{"compound": "sulfur-doped P6₃mc AlN with 1.39% substitution on the nitrogen sublattice (6.7×10²⁰ dopant atoms/cm³)", "system": "neutral-dopant supercell, cell held at the pristine r2SCAN lattice, mirror-only site symmetry, spin-orbit coupling omitted", "method": "LAK on r2SCAN geometries", "remark": "not checked against measurements", "computed mean energy of the majority-spin impurity band in the gap (above the valence band edge) [eV]": 4.09, "computed bottom of the majority-spin impurity band in the gap (above the valence band edge) [eV]": 4.01, "computed top of the majority-spin impurity band in the gap (above the valence band edge) [eV]": 4.12, "filling of the majority-spin impurity band in the gap [%]": 100, "share on S of the majority-spin impurity band in the gap [%]": 0.0, "share on S's neighbors of the majority-spin impurity band in the gap [%]": 22}
{"compound": "3C-SiC crystal (F-43m) with 1.5×10²¹ cadmium atoms per cubic centimeter incorporated on 3.12% of its silicon sites", "system": "periodic dopants in the neutral charge state, lattice vectors of the r2SCAN-relaxed undoped host, spin-orbit effects omitted", "method": "HSE06 on r2SCAN geometries", "remark": "not checked against measurements; the valence band edge is ill-defined", "computed mean energy of the majority-spin impurity band in the gap (above the valence band edge) [eV]": 0.14, "computed bottom of the majority-spin impurity band in the gap (above the valence band edge) [eV]": -0.03, "computed top of the majority-spin impurity band in the gap (above the valence band edge) [eV]": 0.22, "filling of the majority-spin impurity band in the gap [%]": 100, "share on Cd of the majority-spin impurity band in the gap [%]": 13, "share on Cd's neighbors of the majority-spin impurity band in the gap [%]": 32}
{"compound": "2H-WS2:Cl (P63/mmc, [Cl] = 3.7×10²⁰ cm⁻³, 1% of S sites)", "system": "bulk layered host, neutral dopants in periodic supercell geometry, lattice held at undoped r2SCAN+rVV10 values, site sym. m, w/o SOC", "method": "TASK on r2SCAN+rVV10 geometries", "remark": "not checked against measurements; another form is close in energy, and other methods may prefer it", "computed mean energy of the majority-spin impurity band in the gap (above the valence band edge) [eV]": 0.81, "computed bottom of the majority-spin impurity band in the gap (above the valence band edge) [eV]": 0.79, "computed top of the majority-spin impurity band in the gap (above the valence band edge) [eV]": 0.83, "filling of the majority-spin impurity band in the gap [%]": 100, "share on Cl of the majority-spin impurity band in the gap [%]": 11, "share on Cl's neighbors of the majority-spin impurity band in the gap [%]": 60}